First-principles data

Compound  Theory  Remark  Migration barrier of the Ag vacancy [eV]  Migration barrier of the Ag self-interstitial [eV]
Ag self-diffusion in bulk fcc Ag  DFT (PBEsol)  the same calculation in r2SCAN missed its lab check  0.72  0.09